1. the intermediate in the aqueous oxidation of the Si-C bond of Si(OSiH3)2(OH)-CH3 (a cluster model of a low-k organosilicate) by H2O2 with F⁻, 3 further explicit waters, etchant at 1 mol/L, its parts already together, multistep oxidation; at this point: adduct: ωB97M-V/SMD//B3LYP-D4 Si-C Wiberg bond order (bond to the leaving group) 0.78, intrinsic atomic orbital charge on the central Si 1.76 e, intrinsic atomic orbital charge on the leaving C -0.92 e
2. GaN, F dopant on a N site paired with a Mg dopant on a Ga site, charge 0, spin 1/2, about C1 symmetry, nucleus: Mg with 1 F at 1.99 Å and 3 N at 2.01 to 2.02 Å, part of the defect, 3.32 Å from the atom with the most spin: HSE06 (remark: this charge is never the stable one; the isotropic part lacks core polarization) isotropic ²⁵Mg hyperfine coupling a -1.86 MHz, axial ²⁵Mg hyperfine coupling b (A∥ = a + 2b) -0.56 MHz
3. amorphous oxide of In and Ga in the atomic ratio 1:2, O atom (bonded to 2 In and 1 Ga; 2.06 Å from the defect) at interstitial H (charge -1; as a hydroxyl; nearest metals Ga at 2.5 Å, Ga at 2.6 Å, In at 2.9 Å, In at 3.1 Å and Ga at 3.3 Å): LAK on r²SCAN geometries (remark: such values missed their lab check; a learned potential made the glass; it may ionize in a larger cell; metals trap two of the electrons, and in HSE06 such forms are almost never as stable as charge +1) quadrupole coupling C_Q of ¹⁷O 3.47 MHz
4. amorphous In-Ga-Zn oxide (In:Ga:Zn = 1:1:2), In atom (bonded to 5 O at 2.07 to 2.20 Å), defect-free, quenched sample 7: r²SCAN with semicore states (remark: such values missed their lab check, which had only other elements; a learned potential made the glass) quadrupole coupling C_Q of ¹¹⁵In 152 MHz